DFT results

According to PBE+D3, cubic silicon nitride (remark: doubtful: it includes the strain energy of another functional's geometry) has an energy relative to the P31c structure of 57.58 meV/atom.

At the LAK level, AsGa<sub>2</sub>N in P3m1, No. 156 shows a volume of 17.5 Å³/atom.